When Nb2CSi (No. 25) is calculated with hybrid DFT (HSE06), the theoretical band gap is 0.0 eV. When CaYIr4 (No. 216) ((001) biaxial strain, ε_∥ = +3%, ε_⊥ = 0) is calculated with hybrid DFT (HSE06), the theoretical band gap is 0.0 eV. When CoSnPb (No. 46) is calculated with HISS, the theoretical band gap is 0.0 eV. When Rb2CdCl2Br2 (I4/mmm) is calculated with DFT (r2SCAN), the theoretical band gap is 3.4 eV. When In3Al2N3As2 (No. 160) is calculated with HISS, the theoretical band gap is 0.0 eV. We ran hybrid DFT (HSE06) on L12 PtPd3 (-2% isotropic strain within the (001) plane) and found that its theoretical band gap is 0.0 eV. When LuIr4Au (No. 216) (same cell size and shape as LuNi4Au) is calculated with vdW-DF, the theoretical band gap is 0.0 eV. When V4Mo (No. 166) is calculated with DFT (r2SCAN), the theoretical band gap is 0.0 eV. We ran WC on ScFeGa5 (P4/mmm) and found that its theoretical band gap is 0.0 eV. When Hg5S3Te2 (I-4m2) is calculated with DFT (PBEsol), the theoretical band gap is 0.0 eV. We ran HSE12 on Y2RuNi (No. 123) and found that its theoretical band gap is 0.0 eV. We ran hybrid DFT (HSE06) on NiAu2In (No. 123) (same cell size and shape as PdAu2In) and found that its theoretical band gap is 0.0 eV.